Computed values

| Compound | Space group | Theory | Absorption cross section per particle volume (C_abs/V) for a small sphere immersed in water, 400 to 700 nm [μm²/μm³] | Absorption cross section per particle volume (C_abs/V) for a small sphere immersed in water, 700 to 1350 nm [μm²/μm³] |
|---|---|---|---|---|
| LaRhPtP | P4/nmm | DFT (r2SCAN) | 11 | 7.9 |
| AgCu3Se2 | C2/m | DFT (r2SCAN) | 13 | 2.9 |
| CsRbPo4 | P4/mmm | r2SCAN+rVV10 | 61 | 0.39 |
| Y5Ag2Ga2 | Cmce | DFT (r2SCAN) | 25 | 6.0 |
| Ca2Au6Sn3 | P-62m | DFT (r2SCAN) | 23 | 4.3 |
| YAg5 | F-43m | DFT (r2SCAN) | 27 | 5.6 |
| PtZnSb | F-43m | DFT (r2SCAN) | 19 | 7.6 |
| Sc3ZnGa3Ge2 | P-62m | DFT (r2SCAN) | 11 | 3.4 |
| La2Cu3Ga5 | Ibam | DFT (r2SCAN) | 17 | 6.9 |
| Rh4Zn3Ge | R-3m | DFT (r2SCAN) | 17 | 7.5 |
| Sr2Ir4SnAs3 | P-4m2 | DFT (r2SCAN) | 21 | 5.8 |
| MoRhP | P-62m | DFT (r2SCAN) | 10 | 3.1 |
| Pd6BP | P-31c | DFT (r2SCAN) | 19 | 5.5 |
| Tl8HgS4 | R-3m | r2SCAN+rVV10 | 9.9 | 2.3 |
| NiHfTe | Cmcm | r2SCAN+rVV10 | 14 | 3.5 |
| Ta2Si | Pnma | DFT (r2SCAN) | 12 | 4.4 |